Simulation summary

Calculations on the reaction O-Hf(OMe)3* + H2S → O-Hf(OMe)2(SH)* + MeOH (co-reactant's ligand exchange; following O-H* + Hf(OMe)4 → O-Hf(OMe)3* + MeOH; the grafted Hf is bonded to one O and one OH of the surface) on OH-terminated α-cristobalite SiO2(101), 4.9 single SiOH/nm² (surface cell area 1.63 nm²) with ωB97M-V//r²SCAN+rVV10 (remark: not checked against measurements) yield an adsorption energy before reaction, E(adsorbed) − E(separated) of -0.45 eV, a reaction energy ΔE, separated reactants → separated products of 0.29 eV, a pre-desorption reaction energy, from separated reactants to adsorbed products of -0.59 eV and a desorption energy of the gaseous product of 0.88 eV. Calculations on the reaction SiH2Cl2(g) → SiH2Cl* + Cl* (dissociative adsorption) at the two atoms of one dimer (bare Si and bare Si) on Si(001) 2×1 surface, H-terminated away from the reaction site, with one Ge atom immediately beneath the site (surface cell area 2.36 nm²) with HSE06-D3(BJ)//r²SCAN+rVV10 (remark: not checked against measurements) yield an adsorption energy before reaction, E(adsorbed) − E(separated) of -0.53 eV and a product energy referenced to the separated reactants of -2.57 eV. Calculations on the reaction AlMe2(OiPr) → AlMe(OiPr)* + Me* (dissociative adsorption) on bare Si(100), with buckled dimers (p(2×2)) (1.18 nm² cell) with r²SCAN+rVV10 (remark: not checked against measurements) yield an adsorption energy before reaction, E(adsorbed) − E(separated) of -2.88 eV, a product energy referenced to the separated reactants of -3.48 eV and a reaction energy for the lowest-energy site found, from separated reactants to product of -3.57 eV. Calculations on the reaction N-Ti(NMe2)3* + NH3 → N-Ti(NH2)(NMe2)2* + HNMe2 (co-reactant's ligand exchange; following N-H* + Ti(NMe2)4 → N-Ti(NMe2)3* + HNMe2; the grafted Ti is bonded to one NH of the surface) on β-Si3N4(0001) with 6.0 surface NH2 and 6.0 surface NH species per square nanometre (surface cell area 1.50 nm²) with ωB97M-V//r²SCAN+rVV10 with a CCSD(T) cluster correction (remark: not checked against measurements) yield an adsorption energy before reaction, E(adsorbed) − E(separated) of -0.39 eV, a reaction energy ΔE, separated reactants → separated products of 0.08 eV and a pre-desorption reaction energy, from separated reactants to adsorbed products of 0.25 eV.